Relaxed structures from a DFT study of interstitial H at the (011) twin boundary in monoclinic HfO2

They can include metastable forms and reference structures, such as a clean host or a free molecule. Learned potentials proposed many of the starting structures, and made any amorphous part.

A periodic cell (HHf108O216, charge +1), relaxed in r2SCAN:
325
Lattice="9.3556 -7.3571 0 5.9847 7.3571 0 -0.0218 0.1695 32.8333" pbc="T T T"
Hf 5.136 -2.508 0.148
Hf 10.25 -2.508 0.148
Hf 6.008 4.849 0.148
O 2.201 1.294 0.816
O 7.314 1.294 0.815
O 12.429 1.294 0.814
O 6.12 -1.013 1.186
O 11.235 -1.012 1.186
O 6.992 6.345 1.186
Hf 7.591 -4.428 1.457
Hf 3.348 2.929 1.457
Hf 8.462 2.929 1.456
O 3.517 -2.501 1.697
O 8.631 -2.501 1.697
O 4.389 4.857 1.698
Hf 2.873 -0.467 1.843
Hf 7.986 -0.467 1.843
Hf 13.102 -0.467 1.841
O 8.727 -6.282 1.864
O 4.485 1.074 1.864
O 9.599 1.075 1.862
O 5.816 -3.541 1.969
O 10.93 -3.538 1.971
O 6.688 3.817 1.971
O 1.797 0.293 3.413
O 6.911 0.295 3.413
O 12.027 0.296 3.411
O 8.223 -4.363 3.494
Hf 4.712 -2.873 3.547
Hf 9.824 -2.873 3.548
O 3.979 2.993 3.494
O 9.094 2.993 3.493
Hf 5.582 4.483 3.548
O 4.045 -0.837 3.648
O 9.159 -0.836 3.647
O 14.273 -0.836 3.65
Hf 9.364 -6.233 3.91
Hf 5.121 1.122 3.909
Hf 10.236 1.125 3.907
O 10.508 -4.639 4.529
O 6.453 -2.284 4.465
O 11.562 -2.283 4.472
O 6.265 2.717 4.531
O 11.381 2.72 4.531
O 7.32 5.074 4.47
Hf 7.587 -0.712 5.15
Hf 12.701 -0.711 5.147
Hf 2.474 -0.713 5.151
Hf 7.161 -4.08 5.416
O 3.556 1.229 5.411
O 8.67 1.229 5.408
O 13.786 1.234 5.414
Hf 2.916 3.274 5.416
Hf 8.03 3.274 5.413
O 3.613 -2.595 5.537
O 8.729 -2.592 5.54
O 4.483 4.761 5.539
O 0.719 0.18 5.724
O 5.827 0.173 5.72
O 10.944 0.181 5.715
O 11.125 -3.458 7.007
O 6.022 -3.44 7.001
O 6.889 3.909 7.003
O 3.115 -0.664 7.191
O 8.231 -0.666 7.189
O 13.348 -0.666 7.184
Hf 8.933 -6.536 7.281
O 8.303 -4.489 7.321
Hf 4.686 0.815 7.279
Hf 9.8 0.82 7.274
O 4.05 2.86 7.31
O 9.162 2.86 7.308
Hf 4.256 -2.559 7.55
Hf 5.133 4.795 7.549
Hf 9.373 -2.552 7.555
O 5.393 -0.985 8.249
O 10.52 -0.977 8.227
O 1.325 1.384 8.211
O 6.452 1.369 8.183
O 11.565 1.379 8.18
O 6.264 6.373 8.251
Hf 6.721 -4.387 8.793
Hf 2.489 2.966 8.794
Hf 7.595 2.959 8.793
O 7.804 -2.437 9.068
O 12.914 -2.437 9.072
Hf 2.025 -0.4 9.143
Hf 7.138 -0.399 9.131
Hf 12.267 -0.393 9.104
O 8.661 4.916 9.063
O 3.623 1.104 9.232
O 8.742 1.096 9.228
O 13.853 1.104 9.224
O 4.933 -3.559 9.31
O 5.8 3.781 9.314
O 10.101 -3.49 9.36
O 11.139 0.223 10.731
O 6.021 0.266 10.742
O 0.919 0.255 10.751
O 7.359 -4.337 10.853
Hf 3.831 -2.826 10.856
Hf 8.948 -2.825 10.878
O 3.098 3.021 10.877
O 8.225 2.999 10.859
Hf 4.729 4.525 10.865
O 3.207 -0.785 11.007
O 8.317 -0.775 11.007
O 13.444 -0.779 10.989
Hf 8.512 -6.207 11.237
Hf 4.236 1.148 11.249
Hf 9.357 1.133 11.245
O 5.667 -2.272 11.571
O 6.587 5.066 11.552
O 9.627 -4.598 11.912
O 10.7 -2.258 11.867
O 5.383 2.785 11.934
O 10.513 2.753 11.897
Hf 1.589 -0.795 12.549
Hf 6.684 -0.747 12.512
Hf 11.904 -0.697 12.488
O 7.924 -2.566 12.747
Hf 11.353 -4.061 12.8
Hf 6.222 -3.994 12.777
O 13.051 -2.555 12.797
O 2.704 1.229 12.767
O 7.852 1.271 12.78
O 12.922 1.283 12.763
Hf 7.131 3.349 12.785
O 8.883 4.773 12.801
O 9.246 -7.154 13.076
O 10.213 0.237 13.135
O 5.078 0.307 13.102
O 6.533 5.087 14.029
O 5.686 -2.278 14.059
O 10.579 -2.777 14.539
Hf 14.121 1.021 14.543
H 1.235 1.317 14.534
O 3.252 3.015 14.539
O 10.174 -5.172 14.575
O 7.563 -4.327 14.589
Hf 3.766 -2.67 14.62
Hf 8.64 -2.517 14.584
O 2.748 -0.678 14.65
O 12.865 -0.706 14.596
O 7.828 -0.635 14.618
Hf 4.004 1.101 14.563
Hf 9.135 1.125 14.553
O 8.34 3.036 14.575
Hf 4.637 4.661 14.579
O 10.86 2.785 14.712
O 5.724 2.802 14.75
O 9.276 -7.178 16.019
O 10.192 0.236 16.036
O 5.098 0.306 16.045
Hf 6.205 -4.157 16.322
Hf 11.295 -4.082 16.25
Hf 7.074 3.189 16.319
O 7.739 -2.594 16.408
O 12.921 -2.637 16.351
O 7.836 1.218 16.437
O 12.926 1.213 16.415
O 2.705 1.251 16.418
O 8.629 4.704 16.379
Hf 1.626 -0.768 16.573
Hf 11.863 -0.756 16.611
Hf 6.719 -0.713 16.63
O 5.266 -2.33 16.808
O 6.193 5.006 16.887
O 10.556 -2.3 17.143
O 9.614 -4.663 17.277
O 10.568 2.655 17.449
O 5.467 2.632 17.505
Hf 8.497 -6.275 17.882
Hf 4.22 1.098 17.899
Hf 9.377 1.084 17.918
O 3.153 -0.825 18.113
O 8.283 -0.811 18.146
O 13.405 -0.822 18.131
Hf 3.784 -2.873 18.219
Hf 8.914 -2.862 18.242
Hf 4.655 4.468 18.221
O 7.325 -4.333 18.295
O 3.072 3.03 18.287
O 8.217 3.027 18.315
O 5.896 -0.057 18.43
O 0.826 0.029 18.399
O 11.076 0.059 18.426
O 5.066 -3.271 19.734
O 5.933 4.091 19.747
O 10.126 -3.368 19.767
O 3.596 1.083 19.912
O 8.714 1.083 19.923
O 13.841 1.089 19.904
Hf 2.022 -0.385 20.018
Hf 7.141 -0.385 20.033
Hf 12.264 -0.381 20.02
O 7.803 -2.412 20.107
O 12.908 -2.42 20.097
O 8.678 4.949 20.1
Hf 6.707 -4.367 20.332
Hf 2.464 2.984 20.332
Hf 7.572 2.993 20.337
O 1.247 1.429 20.793
O 6.342 1.44 20.762
O 11.476 1.438 20.792
O 5.479 -0.935 21.103
O 10.577 -0.944 21.056
O 6.341 6.422 21.078
Hf 4.262 -2.489 21.569
Hf 9.375 -2.499 21.579
Hf 5.129 4.867 21.569
O 8.273 -4.444 21.802
O 4.039 2.915 21.796
O 9.148 2.915 21.793
Hf 8.935 -6.47 21.877
Hf 4.691 0.887 21.88
Hf 9.808 0.885 21.875
O 3.125 -0.573 21.971
O 8.241 -0.575 21.977
O 13.353 -0.575 21.97
O 5.919 -3.559 22.141
O 11.043 -3.551 22.144
O 6.789 3.799 22.146
O 0.81 0.459 23.426
O 5.931 0.472 23.425
O 11.037 0.451 23.423
O 3.6 -2.519 23.589
O 8.714 -2.523 23.592
O 4.472 4.838 23.592
Hf 7.148 -3.986 23.708
Hf 2.911 3.374 23.711
Hf 8.023 3.374 23.71
O 7.808 -6.018 23.785
O 3.569 1.342 23.784
O 8.684 1.343 23.782
Hf 2.465 -0.616 24.011
Hf 7.578 -0.615 24.012
Hf 12.694 -0.617 24.012
O 6.355 -2.165 24.458
O 11.471 -2.166 24.465
O 7.228 5.192 24.462
O 10.62 -4.538 24.826
O 6.38 2.82 24.832
O 11.489 2.818 24.825
Hf 9.385 -6.09 25.248
Hf 5.144 1.269 25.249
Hf 10.256 1.266 25.247
O 4.034 -0.686 25.466
O 9.146 -0.688 25.467
O 14.261 -0.687 25.47
Hf 4.706 -2.702 25.571
Hf 9.82 -2.704 25.572
Hf 5.579 4.655 25.573
O 8.245 -4.16 25.652
O 4.005 3.198 25.654
O 9.117 3.199 25.652
O 1.652 0.142 25.829
O 6.764 0.14 25.829
O 11.879 0.141 25.828
O 5.942 -2.997 27.155
O 11.055 -2.999 27.157
O 9.616 1.234 27.249
O 6.814 4.362 27.157
O 8.745 -6.122 27.251
O 4.503 1.234 27.251
Hf 2.946 -0.212 27.359
Hf 8.059 -0.212 27.359
Hf 13.173 -0.212 27.359
O 3.571 -2.265 27.459
O 8.684 -2.266 27.459
O 4.442 5.091 27.46
Hf 7.575 -4.158 27.67
Hf 3.333 3.199 27.671
Hf 8.446 3.199 27.669
O 2.12 1.63 28.035
O 7.233 1.63 28.034
O 12.346 1.63 28.034
O 1.499 -0.751 28.806
O 6.612 -0.751 28.805
O 11.725 -0.751 28.805
Hf 5.097 -2.336 29.019
Hf 10.21 -2.336 29.02
Hf 5.969 5.022 29.02
O 9.124 -4.31 29.122
O 4.882 3.047 29.123
O 9.995 3.046 29.121
O 4.12 -0.434 29.174
O 9.233 -0.433 29.174
O 14.347 -0.433 29.174
Hf 9.896 -6.278 29.258
Hf 5.653 1.079 29.257
Hf 10.767 1.079 29.257
O 6.727 -3.403 29.533
O 11.841 -3.403 29.534
O 7.599 3.954 29.534
O 1.916 1.444 30.796
O 7.031 1.445 30.794
O 12.143 1.444 30.794
O 3.961 -2.416 30.912
O 9.074 -2.416 30.912
Hf 2.949 -0.419 30.933
Hf 8.062 -0.419 30.933
Hf 13.175 -0.419 30.933
O 4.832 4.941 30.913
O 8.657 -6.133 30.995
Hf 7.867 -4.21 31.008
O 4.416 1.224 30.995
O 9.529 1.224 30.995
Hf 3.625 3.147 31.009
Hf 8.738 3.147 31.008
O 6.186 -0.859 31.555
O 11.299 -0.86 31.554
O 7.057 6.497 31.554
O 6.739 -3.43 32.445
O 11.852 -3.431 32.446
O 7.61 3.926 32.445
Hf 9.81 -6.476 32.791
O 9.117 -4.368 32.781
O 3.816 -0.523 32.757
O 8.931 -0.523 32.757
O 14.045 -0.523 32.757
Hf 5.567 0.881 32.792
Hf 10.681 0.882 32.791
O 4.875 2.989 32.782
O 9.989 2.989 32.781

A periodic cell (HHf108O216, charge +1), relaxed in r2SCAN:
325
Lattice="9.3556 -7.3571 0 5.9847 7.3571 0 -0.0218 0.1695 32.8333" pbc="T T T"
O 4.317 -3.2 0.517
O 9.431 -3.2 0.516
O 5.188 4.157 0.517
O 2.116 0.298 0.639
O 7.23 0.298 0.639
O 12.343 0.298 0.639
Hf 10.462 -5.061 0.666
O 6.816 -3.419 0.727
O 11.93 -3.42 0.727
Hf 6.023 -1.497 0.735
Hf 11.136 -1.497 0.734
Hf 6.22 2.296 0.665
Hf 11.334 2.296 0.666
O 7.687 3.938 0.727
Hf 6.894 5.861 0.735
O 8.587 -5.502 1.288
O 4.345 1.855 1.288
O 9.459 1.855 1.288
O 4.899 -0.718 2.176
O 10.013 -0.718 2.174
O 5.77 6.639 2.176
Hf 7.969 -3.763 2.524
O 2.164 -1.655 2.51
O 7.277 -1.655 2.51
O 12.391 -1.655 2.509
O 1.979 2.188 2.488
O 7.092 2.188 2.488
O 12.205 2.188 2.488
Hf 3.728 3.594 2.523
Hf 8.841 3.594 2.524
Hf 3.276 0.373 2.713
Hf 8.389 0.373 2.712
Hf 13.502 0.373 2.713
O 4.585 -3.184 3.377
O 9.698 -3.184 3.377
O 5.456 4.173 3.376
O 8.503 -5.49 3.753
O 4.261 1.868 3.753
O 9.374 1.868 3.753
Hf 5.733 -1.548 4.021
Hf 10.847 -1.547 4.019
Hf 6.605 5.81 4.021
O 1.659 0.38 4.263
O 6.773 0.379 4.262
O 11.886 0.38 4.262
Hf 10.37 -4.945 4.408
O 6.869 -3.402 4.428
O 11.983 -3.402 4.426
Hf 6.129 2.412 4.406
Hf 11.241 2.412 4.408
O 7.741 3.956 4.428
O 3.958 -0.661 4.535
O 9.072 -0.662 4.532
O 14.185 -0.662 4.535
O 9.3 -4.183 5.98
O 5.061 3.177 5.978
O 10.173 3.177 5.98
O 6.37 -1.484 6.059
O 11.484 -1.485 6.056
Hf 2.858 0.008 6.114
Hf 7.972 0.007 6.111
Hf 13.086 0.007 6.114
O 7.241 5.873 6.059
O 2.192 2.044 6.213
O 7.306 2.044 6.212
O 12.419 2.043 6.214
Hf 7.51 -3.356 6.475
Hf 3.269 4.002 6.471
Hf 8.382 4.002 6.474
O 8.842 -6.761 7.032
O 4.601 0.597 7.031
O 9.716 0.596 7.027
O 3.541 -1.759 7.101
O 8.655 -1.759 7.096
O 13.767 -1.759 7.101
Hf 9.979 -5.19 7.719
Hf 5.74 2.168 7.716
Hf 10.851 2.167 7.72
O 5.947 -3.248 7.977
O 11.063 -3.249 7.973
Hf 5.308 -1.203 7.979
Hf 10.424 -1.204 7.973
O 6.821 4.111 7.978
Hf 6.181 6.154 7.98
O 1.764 0.286 8.104
O 6.877 0.287 8.101
O 11.99 0.284 8.105
O 8.219 -4.304 8.289
O 9.089 3.05 8.287
O 3.978 3.05 8.284
O 4.176 -0.558 9.571
O 9.292 -0.56 9.563
O 14.404 -0.558 9.574
O 10.63 -5.144 9.756
Hf 12.199 -3.664 9.839
O 6.386 2.217 9.755
O 11.502 2.213 9.756
Hf 7.08 -3.66 9.85
O 6.448 -1.616 9.873
O 11.563 -1.621 9.872
Hf 7.959 3.7 9.85
O 7.321 5.746 9.876
Hf 2.412 0.322 10.118
Hf 7.527 0.326 10.109
Hf 12.638 0.319 10.119
O 4.609 4.254 10.749
O 7.788 -5.463 10.829
O 8.853 -3.111 10.755
O 3.551 1.9 10.826
O 8.662 1.897 10.827
O 9.726 4.253 10.751
Hf 9.996 -1.512 11.345
Hf 4.883 -1.509 11.358
Hf 5.753 5.85 11.361
O 11.073 0.447 11.638
O 0.851 0.456 11.647
O 5.967 0.45 11.636
Hf 9.522 -4.878 11.717
Hf 5.296 2.491 11.698
Hf 10.411 2.483 11.716
O 6.027 -3.375 11.801
O 11.14 -3.381 11.796
O 6.898 3.992 11.795
O 3.096 -0.681 11.884
O 8.209 -0.697 11.862
O 13.316 -0.693 11.886
O 8.445 -4.211 13.337
O 4.219 3.168 13.337
O 9.328 3.173 13.319
O 5.531 -1.455 13.427
O 10.638 -1.468 13.411
Hf 2.035 0.098 13.438
Hf 7.163 0.061 13.412
Hf 12.231 0.072 13.436
O 6.404 5.909 13.424
O 10.744 -5.239 13.608
O 6.542 2.112 13.561
O 11.61 2.106 13.594
Hf 6.659 -3.328 13.824
Hf 11.76 -3.335 13.773
Hf 7.568 4.066 13.802
O 9.023 0.63 14.073
O 14.099 0.616 14.105
O 3.916 0.657 14.1
O 2.7 -1.66 14.48
O 7.815 -1.683 14.473
O 12.904 -1.732 14.505
Hf 9.097 -5.251 15.148
Hf 5.061 2.128 15.062
Hf 9.987 2.124 15.138
O 5.119 -3.199 15.335
Hf 4.437 -1.082 15.286
Hf 9.549 -1.091 15.294
O 5.988 4.127 15.305
Hf 5.291 6.247 15.281
O 10.296 -3.197 15.352
O 1.037 0.296 15.367
O 6.178 0.317 15.354
O 11.282 0.292 15.367
O 7.494 -4.141 15.699
O 8.358 3.217 15.672
O 3.249 3.039 15.761
H 3.085 2.087 16.073
O 8.876 0.618 16.531
O 13.997 0.593 16.569
O 3.681 0.673 16.556
Hf 6.35 -3.336 17.123
O 5.49 -1.414 17.115
O 10.585 -1.41 17.147
Hf 7.232 3.986 17.124
O 6.348 5.875 17.113
O 10.24 -5.164 17.214
Hf 11.408 -3.291 17.191
Hf 1.847 0.128 17.223
Hf 7.031 0.187 17.22
Hf 12.124 0.206 17.212
O 6.011 2.188 17.188
O 11.115 2.194 17.206
O 2.87 -1.69 17.387
O 7.974 -1.686 17.402
O 13.058 -1.71 17.394
O 7.471 -4.184 18.593
O 3.229 3.18 18.592
O 8.348 3.176 18.596
Hf 4.295 -1.307 18.9
Hf 9.399 -1.288 18.917
Hf 5.145 6.023 18.892
O 5.086 -3.269 19
O 10.204 -3.26 18.987
O 0.687 0.18 18.961
O 5.817 0.212 18.959
O 10.93 0.22 18.971
O 5.948 4.069 19.006
Hf 9.084 -5.268 19.107
Hf 4.851 2.108 19.115
Hf 9.982 2.121 19.118
O 3.317 0.514 19.31
O 8.417 0.529 19.28
O 13.54 0.512 19.298
O 2.726 -1.867 20.126
O 7.841 -1.858 20.138
O 12.948 -1.869 20.136
Hf 6.625 -3.433 20.474
Hf 11.737 -3.446 20.482
Hf 7.489 3.922 20.476
O 10.618 -5.324 20.653
O 6.378 2.038 20.672
O 11.5 2.044 20.674
Hf 1.887 -0.023 20.785
Hf 6.994 -0.011 20.788
Hf 12.113 -0.015 20.789
O 5.442 -1.454 20.874
O 10.553 -1.459 20.875
O 6.313 5.887 20.876
O 8.252 -4.608 20.965
O 4.004 2.741 20.97
O 9.121 2.748 20.972
O 3.195 -0.351 22.297
O 8.312 -0.34 22.294
O 13.426 -0.346 22.296
O 5.945 -3.421 22.474
O 11.056 -3.431 22.473
O 6.817 3.929 22.478
Hf 9.484 -4.886 22.57
Hf 5.246 2.474 22.576
Hf 10.359 2.476 22.574
O 0.809 0.459 22.662
O 5.921 0.458 22.667
O 11.036 0.46 22.665
Hf 4.802 -1.499 22.893
Hf 9.912 -1.498 22.892
Hf 5.674 5.857 22.892
O 8.672 -3.047 23.273
O 4.428 4.31 23.272
O 9.545 4.311 23.278
O 7.849 -5.419 23.689
O 3.607 1.937 23.691
O 8.722 1.939 23.694
Hf 2.375 0.389 24.13
Hf 7.49 0.391 24.131
Hf 12.603 0.389 24.13
O 6.382 -1.567 24.342
O 11.493 -1.569 24.338
O 7.252 5.79 24.341
Hf 7.048 -3.594 24.438
Hf 12.16 -3.596 24.438
Hf 7.919 3.763 24.439
O 10.598 -5.053 24.534
O 6.356 2.305 24.535
O 11.471 2.306 24.535
O 4.013 -0.717 24.706
O 9.125 -0.719 24.705
O 14.239 -0.719 24.706
O 8.302 -3.984 25.979
O 4.059 3.374 25.979
O 9.173 3.374 25.981
O 1.712 0.353 26.15
O 11.938 0.352 26.149
O 6.825 0.354 26.15
O 5.933 -3.132 26.344
O 11.047 -3.133 26.343
Hf 5.264 -1.105 26.266
Hf 10.377 -1.106 26.265
O 6.805 4.224 26.344
Hf 6.135 6.251 26.265
Hf 9.935 -5.092 26.569
Hf 5.693 2.265 26.571
Hf 10.807 2.265 26.57
O 8.703 -6.638 26.998
O 4.462 0.719 26.999
O 9.575 0.719 26.998
O 3.635 -1.654 27.407
O 8.748 -1.654 27.407
O 4.506 5.702 27.407
Hf 7.507 -3.204 27.807
Hf 3.264 4.153 27.807
Hf 8.378 4.154 27.808
O 2.15 2.196 28.021
O 7.264 2.196 28.021
O 12.377 2.195 28.021
Hf 2.826 0.18 28.132
Hf 7.94 0.18 28.132
Hf 13.053 0.18 28.132
O 6.367 -1.274 28.212
O 11.48 -1.275 28.211
O 7.238 6.083 28.212
O 9.121 -4.345 28.389
O 4.879 3.013 28.389
O 9.993 3.012 28.39
O 4.07 -0.106 29.714
O 9.183 -0.106 29.713
O 14.297 -0.106 29.713
O 6.866 -3.241 29.809
O 11.98 -3.24 29.809
O 7.738 4.117 29.81
Hf 10.424 -4.686 29.917
Hf 6.182 2.671 29.917
Hf 11.295 2.671 29.917
O 1.697 0.618 30.019
O 6.81 0.618 30.019
O 11.924 0.618 30.019
Hf 5.699 -1.275 30.23
Hf 10.812 -1.275 30.229
Hf 6.57 6.082 30.23
O 4.482 -2.843 30.587
O 9.595 -2.843 30.586
O 5.353 4.514 30.587
O 8.979 -5.225 31.365
O 4.737 2.132 31.365
O 9.85 2.132 31.365
Hf 3.225 0.549 31.577
Hf 8.339 0.549 31.577
Hf 13.452 0.549 31.577
O 6.488 -4.906 31.734
O 2.137 -1.428 31.68
O 7.25 -1.429 31.68
O 12.363 -1.429 31.68
O 2.245 2.451 31.734
O 7.359 2.451 31.734
Hf 8.025 -3.395 31.818
Hf 3.782 3.962 31.817
Hf 8.896 3.962 31.818
O 4.854 -0.521 32.095
O 9.968 -0.521 32.094
O 5.725 6.836 32.095
